NaSCN (Pnma), (011) surface by r2SCAN+rVV10 -> surface formation energy 0.20 J/m^2
CaPtSi3 (I4mm), (1 0 1) surface by r2SCAN -> surface formation energy 1.08 J/m^2
NiGeO2 (P2_1), (1 1 -1) surface by r2SCAN+U -> surface formation energy 0.70 J/m^2
TiV2C2 (R-3m), (01-15) surface by r2SCAN -> surface formation energy 2.26 J/m^2
Bi2O2(SO3) (P1), (101) surface by r2SCAN+rVV10 (remark: may be polar) -> surface formation energy 0.71 J/m^2
monoclinic silver(I,III) oxide, (1 1 1) surface by r2SCAN -> surface formation energy 0.82 J/m^2
Pd5Au2Sn (I4/mmm), (1 1 4) surface by r2SCAN -> surface formation energy 1.27 J/m^2
nickeline (NiAs) (P63/mmc), (10-11) surface, no spin by r2SCAN+rVV10 -> surface formation energy 1.15 J/m^2
YS2 (yttrium disulfide) (P2_1/c), (1 0 1) surface by r2SCAN -> surface formation energy 0.73 J/m^2
cadmium tin phosphide chalcopyrite, (1 0 0) surface by r2SCAN -> surface formation energy 0.72 J/m^2
CeCrN2 (Pnma), (1 0 3) surface by PBEsol -> surface formation energy 1.50 J/m^2
Sc2Mn12GaGe11 (P-6m2), (10-10) surface by r2SCAN -> surface formation energy 1.40 J/m^2
CaTi2N3 (Immm), (1 0 1) surface by r2SCAN -> surface formation energy 1.72 J/m^2
C14 NbMn2, (10-10) surface by r2SCAN -> surface formation energy 2.24 J/m^2
Mn5Co2 (C2/m), (3 1 -1) surface by r2SCAN -> surface formation energy 1.98 J/m^2
CeCuIn (P-62m), (21-31) surface by r2SCAN -> surface formation energy 1.12 J/m^2
Fe3Pd13 (Amm2), (011) surface by r2SCAN -> surface formation energy 1.72 J/m^2
Mn2Al5 (P63/mmc), (21-30) surface by r2SCAN -> surface formation energy 1.59 J/m^2
AgCuZnGeTe4 (I-4), (2 1 3) surface by r2SCAN+rVV10 (remark: may be polar) -> surface formation energy 0.53 J/m^2
Rb5TlSe4 (Pmmn), (0 2 1) surface by r2SCAN+rVV10 -> surface formation energy 0.26 J/m^2
Ag3Mg4F12 (Im-3), (3 0 1) surface by r2SCAN -> surface formation energy 0.68 J/m^2
Nb3O (R-3c), (10-14) surface by r2SCAN -> surface formation energy 2.09 J/m^2
phenakite (beryllium silicate), (01-12) surface by r2SCAN+rVV10 -> surface formation energy 1.62 J/m^2
gamma-aluminium oxyhydroxide (Cmc2_1), (0 1 0) surface by r2SCAN+rVV10 -> surface formation energy 0.49 J/m^2; vs observed: AlO(OH) (boehmite, Cmcm): mean surface energy = 0.5 J/m² (surface enthalpy)
rhombohedral bismuth ferrite, (0001) surface by r2SCAN+U -> surface formation energy 1.06 J/m^2
Rb2Pb2S3 (I2_13), (2 1 1) surface by r2SCAN+rVV10 -> surface formation energy 0.35 J/m^2
HfNb2Mo (F-43m), (3 1 1) surface by r2SCAN -> surface formation energy 2.30 J/m^2
Ba3RuO6 (P21/c), (11-3) surface by r2SCAN -> surface formation energy 0.56 J/m^2
Cr5Al8 (R3m), (21-31) surface by r2SCAN -> surface formation energy 1.59 J/m^2
Sr2ZnTeO6 (C2/m), (2 0 -1) surface by r2SCAN (remark: perhaps lowered by a distortion) -> surface formation energy 1.12 J/m^2
LiY2GaO (P4/mmm), (1 0 0) surface by r2SCAN -> surface formation energy 1.23 J/m^2
VMnGa5 (Cmmm), (1 2 0) surface by r2SCAN -> surface formation energy 1.25 J/m^2